First-principles data

r2SCAN meta-GGA predicts that Cu10 Hf1 Sr1 [Pmmm, No. 47] has a partial DOS of Sr 4d states at EF per eV and Sr atom of 0.46, a partial DOS of Hf 5d states at EF per eV and Hf atom of 1.50 and a partial DOS of Cu 3d states at EF per eV and Cu atom of 0.14.
r2SCAN meta-GGA gives Ir1 Ni1 Sr2 Zn6 [R-3m, No. 166] a CIELAB lightness of 71, an a* (CIELAB colour) of 0.00, a b* of 0.00 and a chroma C* of 0.00.
r2SCAN meta-GGA gives SrGa4 [I4/mmm] a mean Bader effective charge QB of Sr of 1.38 e and a mean Bader effective charge QB of Ga of -0.34 e.
r2SCAN meta-GGA predicts that ordered SnAs0.5P0.5 [R-3m, No. 166] has a shear modulus G of 46.3 GPa, a Young's modulus of 116 GPa, a Poisson's ratio (μ) of 0.25, a mass density of 6.32 g/cm³, a modulus of hydrostatic compression of 76.7 GPa and a universal anisotropic index of 0.45.
r²SCAN+U gives Co1 Ni1 O12 V4 [P1, No. 1] an effective mass of electrons at an angle of 15° to the crystallographic a axis of 4.2 m_0, a me* at 22° from the (010) plane normal of 14 m_0 and an effective electron mass at 19° to the ab-plane normal of 14 m_0.
r²SCAN+U gives Ba2 Cu2 O10 Pt1 Sr1 Y2 [C2/m, No. 12] a Ba 5p orbital occupancy per atom of 5.9, a DOS-weighted average of E − E_VBM over occupied Ba 5p states of -11.44 eV, an Y 4d orbital occupancy per atom of 1.3, a DOS-weighted average of E − E_VBM over occupied Y 4d states of -2.84 eV, a Cu 3d orbital occupancy per atom of 9.2 and a DOS-weighted average of E − E_VBM over occupied Cu 3d states of -3.81 eV.
r²SCAN+rVV10 predicts that Mn1 Sb4 Se7 [C2/m, No. 12] has a hull distance of 14 meV/atom, a crystal binding energy relative to isolated atoms of 3.18 eV/atom, a mass density of 5.71 g/cm³ and a formation energy E_f calculated with spin–orbit coupling (SOC) of -0.375 eV/atom.
r2SCAN meta-GGA gives Li1 Ni1 Pa1 Se3 [P21/m, No. 11] an electron mass parallel to the b-axis of 7.9 m_0 and an effective mass of electrons at an angle of 2° to the crystallographic a axis of 24 m_0.
r²SCAN+rVV10 gives Ba1 Bi2 Pd1 Pt1 [P21/m, No. 11] an E_f of -0.71 eV/atom.
r²SCAN+rVV10 gives Cd1 K2 P2 Sr1 [Pmc21, No. 26] a hole eff. mass (a direction) of 0.74 m_0, a hole effective mass along [001] of 0.98 m_0 and a b-axis hole mass mh,b of 31 m_0.
r2SCAN meta-GGA gives N1 P2 Ti6 [C2/m, No. 12] an E_f of -1.25 eV/atom.
r2SCAN meta-GGA gives Al1 Br1 Cl4 Sb2 Te2 [C2/c, No. 15] a r²SCAN energy gap without spin-orbit interaction of 0.84 eV.